r2SCAN meta-GGA run on model 2 of an F-containing O vacancy near the interface of SiO2 on Si(001), depth in Si = 0.8 Å, relative to interface 1 (remark: one site in one model; not checked against measurements) finished: energy required to remove F as a free atom with EF at the top of the Si valence band = 4.49 eV, Eb vs. free F atom (EF at Si midgap, positive if bound) = 4.11 eV, binding energy Eb with respect to a free F atom (EF at the Si CBM, Eb > 0 if bound) = 4.33 eV
r2SCAN meta-GGA run on •N≡Si2Ga dangling bond with an added F, near the interface of Si3N4 on polar-face GaN, Si3N4/GaN interface #1 (Ga-polar, (0001)), 1.1 Å on the amorphous Si3N4 side (remark: one site in one model; the site was built around H, so may be tight; a lower structure may be missing; a nearby site is lower; a lower state of another sort isn't counted; the defect moves or rebonds away from this site; not checked against measurements) finished: energy released on binding a free F atom, with the defect in charge state 0 both before and after = 1.25 eV